Calculated properties

* clean (110)-oriented GaAs surface, C atom (bonded to O and 2 C) of intact adsorbed hexafluoroacetylacetone (enol), areal coverage of 0.74 per square nanometer: HSE06 ΔSCF on r²SCAN+rVV10 geometries (remark: not checked against measurements; less sure, as electrons probably drifted into a level that the hole pulls down) XPS chemical shift of C 1s referenced to C bound to O and 2 C in gaseous Hhfac, with bond lengths to heavy atoms of 1.23, 1.43 and 1.54 Å -3.35 eV
* the aqueous oxidation of the Si-H bond of SiH2(SiH3)-H (a cluster model of silicon) by peracetic acid, 3 further explicit waters, etchant at 1 mol/L, one-step oxidation: DLPNO-CCSD(T)/CBS//B3LYP-D4 plus ωB97M-V/SMD solvation (remark: this method missed its lab check) ΔG(separated reactants → reactant complex) at 25 °C 27.3 kJ mol⁻¹, ΔG‡ relative to separated reactants for Si-O bond formation, H-O bond formation, Si-H bond breaking, O-O bond breaking and H transfer, 25 °C 139.6 kJ mol⁻¹, ΔG of the product complex vs. separated reactants (25 °C) -398.4 kJ mol⁻¹